At the rev-vdW-DF2//r2SCAN+rVV10 level, the reaction P(SiH3)3(g) → P(SiH3)2* + SiH3* (dissociative adsorption) at two bonded surface atoms (bare Si and bare Si) on hydrogen-passivated silicon (110) surface outside the reaction site (1.25 nm² supercell) (remark: not checked against measurements) shows an adsorption energy before reaction (negative if bound) of -1.12 eV and a reaction energy (from the separated reactants to the product) of -2.02 eV.

According to HSE06-D3(BJ)//r2SCAN+rVV10, the etch step (*O)SiF3 + HF(g) → *OH + SiF4(g) (HF breaking the last Si-O back bond; once the site has reacted with 1 HF) on a-SiO₂ with 4.1 OH/nm² (one Si at the site coordinated before the step to F at 1.56, 1.57 and 1.57 Å and O at 1.59 Å, 1.45 nm² simulation cell) (remark: not checked against measurements; one patch of a glass that a learned potential made; one site of one small amorphous model; the surface is metastable, as it has a lower form) has an adsorption energy before reaction (negative if bound) of -0.71 eV, a reaction energy (from the separated reactants to the separated products) of 0.00 eV, a reaction energy (from the separated reactants to the separated products, at the best site found) of -0.12 eV, a reaction energy (from the separated reactants to the adsorbed products, before desorption) of -0.30 eV and a desorption energy of the gaseous product of 0.30 eV.

At the rev-vdW-DF2//r2SCAN+rVV10 level, the reaction SiHCl3(g) → SiCl3* + H* (dissociative adsorption; SiCl3 goes to the Si atom and H to the Ge atom) at the two atoms of one dimer (bare Si and bare Ge) on otherwise H-covered Si(001)-2×1 (2.36 nm² cell) (remark: not checked against measurements) shows an adsorption energy before reaction (negative if bound) of -0.39 eV and a reaction energy (from the separated reactants to the product) of -1.94 eV.

According to rev-vdW-DF2//r2SCAN+rVV10, the reaction H2O(g) → OH* + H* (dissociative adsorption) at the two atoms of one dimer (bare Ge and bare Ge) on 2×1-reconstructed clean Ge(001) (2.56 nm² supercell) (remark: not checked against measurements) has an adsorption energy before reaction (negative if bound) of -0.48 eV and a reaction energy (from the separated reactants to the product) of -0.89 eV.